Q: What does r2SCAN meta-GGA give for YZr3MoTc7 [P3m1, #156]?
A: The bulk modulus is 209 GPa.

Task: estimate the r2SCAN meta-GGA result for the CuIn3S4 (0001) surface [R3m, #160] (remark: may be polar).
Answer: surface energy 0.14 J/m²

Q: What does r2SCAN meta-GGA give for Ta2SiO6 [P42/mnm] (temperature: 300, grain: 20)?
A: The lattice thermal conductivity along c at 300 K by the Boltzmann equation in r2SCAN is 29.06 W/(m K).

Task: estimate the HSE06, on the structure from r2SCAN+U, of the electrons alone, at long wavelengths result for CrWO5 [P4/n, #85].
Answer: refractive index 2.404 and birefringence 0.549